First-principles data

tin(II) iodide, 2D sheet / PBEsol / electron affinity: 3.87 eV
WMoO6, sheet / PBEsol (remark: doubtful) / electron affinity: 6.83 eV
Pb2SSe, sheet, -1% uniaxial strain in its plane, at right angles to a shortest lattice vector / PBE (remark: doubtful) / electron affinity: 3.02 eV
germanium selenide, 2D sheet, +1.6% uniaxial strain along a shortest lattice vector / WC / electron affinity: 3.55 eV
tungsten diselenide, 2D sheet / LAK / electron affinity: 3.64 eV
SnSSe, 2D sheet / HSE06 (remark: doubtful) / electron affinity: 5.57 eV
Sb2Se3, sheet, -2% biaxial strain in its plane / PBE / electron affinity: 4.30 eV
InGaS2, sheet, -3% biaxial strain in its plane / PBEsol+SOC (remark: doubtful) / electron affinity: 4.28 eV
MoO3, sheet, +1.5% biaxial strain in its plane / PBE / electron affinity: 6.48 eV
WMoS4, 2D sheet / HSE06 / electron affinity: 4.07 eV
cadmium iodide, 2D sheet / r2SCAN / electron affinity: 3.77 eV
Sn2SiGeSe8, 2D sheet / PBE / electron affinity: 5.57 eV
MnBiSbSe4, 2D sheet / PBEsol / electron affinity: 4.77 eV
As4P3Br3, 2D sheet, -1.2% uniaxial strain along a shortest lattice vector / PBE (remark: doubtful) / electron affinity: 4.43 eV
BiSbSe3, 2D sheet, -1.2% biaxial strain in its plane / LDA (remark: doubtful) / electron affinity: 5.02 eV
TiSSe, 2D sheet, on the lattice of SnSSe / HSE06 (remark: doubtful) / electron affinity: 5.31 eV